{"compound": "diamond (C)", "system": "W_C, q = +2, W relaxed off-site, no electron–phonon scattering, defect density 1e20 cm⁻³", "method": "r2SCAN + T-matrix and Boltzmann transport", "remark": "this method missed its lab check on dopants that give free carriers", "mean phonon-defect scattering rate τ⁻¹ at a frequency of 4 THz [ns⁻¹]": 34, "mean phonon-defect scattering rate τ⁻¹ at a frequency of 6 THz [ns⁻¹]": 1200, "mean phonon-defect scattering rate τ⁻¹ at a frequency of 8 THz [ns⁻¹]": 180, "mean phonon-defect scattering rate τ⁻¹ at a frequency of 12 THz [ns⁻¹]": 100, "mean phonon-defect scattering rate τ⁻¹ at a frequency of 16 THz [ns⁻¹]": 200, "mean phonon-defect scattering rate τ⁻¹ at a frequency of 24 THz [ns⁻¹]": 190}
{"compound": "wurtzite AlN", "system": "Cr_Al, defect conc. 1E20/cm3, q = -1, 4 unpaired e⁻, excl. free-carrier scattering", "method": "PBEsol (partly with r2SCAN force constants) + T-matrix and Boltzmann transport", "remark": "the same calculation in r2SCAN missed its lab check on dopants that give free carriers; the defect's scattering is probably a little low; leaves out scattering by the defect's spin or reorientation; sensitive to a small gap between the defect's levels", "mean phonon-defect scattering rate τ⁻¹ at a frequency of 2 THz [ns⁻¹]": 5.3, "mean phonon-defect scattering rate τ⁻¹ at a frequency of 3 THz [ns⁻¹]": 380, "mean phonon-defect scattering rate τ⁻¹ at a frequency of 4 THz [ns⁻¹]": 78, "mean phonon-defect scattering rate τ⁻¹ at a frequency of 6 THz [ns⁻¹]": 110, "mean phonon-defect scattering rate τ⁻¹ at a frequency of 8 THz [ns⁻¹]": 99, "mean phonon-defect scattering rate τ⁻¹ at a frequency of 12 THz [ns⁻¹]": 110}